Calculations on fcc-Cu(110) + 1 S adatom/cell (108 Å² surface supercell) with r2SCAN (remark: not checked against measurements) yield a k∥-conserving fraction of electron reflection of 0.64 and a fraction of electron reflection that is interband of 0.00.
Calculations on the reaction O-H* + SiMe3(NMe2) → O-SiMe3* + HNMe2 (SiMe3(NMe2) = (dimethylamino)trimethylsilane) on amorphous HfO2 with 6.7×10¹⁴ OH/cm² (1.19 nm² supercell) with r²SCAN+rVV10 (remark: not checked against measurements; one patch of a glass that a learned potential made) yield an energy of the adsorbed products relative to the separated reactants of -1.16 eV.
With r2SCAN, we obtain for an O atom (bonded to 3 In and 1 Ga; to 2 In and 1 Ga without the defect; 2.54 Å from the defect) at an O vacancy holding two H (charge 0; as two H on metals; the missing O was bonded to 3 In and 1 Ga; nearest metals Ga at 1.9 Å, In at 2.2 Å, In at 2.3 Å, In at 2.5 Å and In at 3.4 Å) in amorphous In-Ga-O with In:Ga = 2:1 (remark: not checked against measurements; a learned potential made the glass; with the core hole its sign may differ) an initial-state oxygen 1s core-electron binding energy minus its mean value in the film without defects of -0.24 eV and a change in the atom's initial-state O 1s binding energy on introducing the defect of 0.12 eV.
Calculations on the etch reaction LaCl3(s) + 2 NH3(g) → LaCl3(NH3)2(g) of LaCl3 bulk (space group P63/m) with r²SCAN+rVV10 yield a ΔE_overall per atom removed of 1.19 eV.
With RPBE//rev-vdW-DF2, we obtain for the reaction Ru(CO)2* → Ru(CO)* + CO* on Ru(10-11) (remark: this method puts whole depositions too far uphill) a reaction energy relative to isolated adsorbed species, without coadsorbate interactions of -0.16 eV.
With RPBE//r²SCAN+rVV10, we obtain for the reaction O-WCl4* + AlMe3 → O-WMeCl3* + AlMe2Cl (ligand swap with a co-reactant; following O-H* + WCl5 → O-WCl4* + HCl; the grafted W is bonded to one O and one OH of the surface) on α-cristobalite SiO2(101) with 4.9 single silanols per nm² (1.63 nm² cell) (remark: not checked against measurements) a pre-reaction adsorption energy, negative when bound of -0.38 eV, a reaction energy after desorption of the gaseous product, relative to the separated reactants of -1.07 eV, a reaction energy at the most stable site found, from separated reactants to separated products of -0.75 eV, a reaction energy from separated reactants to adsorbed products, before desorption of -0.91 eV and an E_des (product) of -0.16 eV.
Calculations on an In atom (bonded to 5 O; 3.05 Å from the defect) at interstitial H (charge -1; as H on metal; nearest metals In at 1.7 Å, Zn at 2.8 Å, In at 3.1 Å, Ga at 3.2 Å and Ga at 3.2 Å) in amorphous 3:2:1 indium-gallium-zinc oxide with LAK on r²SCAN geometries (remark: such values missed their lab check, which had only other elements; a learned potential made the glass; usually not the lowest form at this charge; the sign means little, as η is near 1) yield a ¹¹⁵In quadrupolar coupling constant C_Q of -249 MHz.
Calculations on the gas-phase dissociation Ir(MeCp)(C4H6)⁺ → Ir(C4H6)⁺ + MeCp (ligand: butadiene) with ωB97M-V//ωB97X-D3(BJ) (remark: not checked against measurements) yield an E_diss at 0 K of 5.01 eV.
Calculations on an In atom (bonded to 6 O; 3.68 Å from the defect) at interstitial H (charge -1; as H on metal; nearest metals Zn at 1.7 Å, Ga at 1.9 Å, Ga at 2.5 Å, Ga at 2.8 Å and Zn at 3.1 Å) in amorphous 1:2:1 indium-gallium-zinc oxide with LAK on r²SCAN geometries (remark: such values missed their lab check, which had only other elements; a learned potential made the glass; usually not the lowest form at this charge; includes a lasting rearrangement of the glass) yield a ¹¹⁵In quadrupolar coupling constant C_Q of 177 MHz.
Calculations on the Ge_{Ga}–Va_{Ga} center in wurtzite gallium(III) nitride (charge +1, spin 3/2, about C1 symmetry, nucleus: Ga with 4 N at 1.92 to 1.97 Å, 5.18 Å from the atom with the most spin) with r²SCAN on HSE06 geometries (remark: the ground state is unsure) yield a ⁶⁹Ga quadrupolar coupling constant C_Q of -9.78 MHz and a Voronoi atomic spin population ρ of -0.006 electrons.
Calculations on electron-impact cracking of TaF2(NH2) gas to TaF2⁺ + NH2 + 2e⁻ with ωB97M-V//ωB97X-D3(BJ) (remark: not checked against measurements) yield a thermochemical threshold E_th(0 K) of 12.63 eV.
Calculations on Zn/Ta co-substituted wurtzite GaN with cation-site fractions of 4.17% Zn and 2.08% Ta (σ = 0, single SQS configuration, Ga45Zn2TaN48) with r2SCAN (remark: not checked against measurements) yield a lattice parameter a of 3.194 Å and a lattice parameter c of 5.194 Å.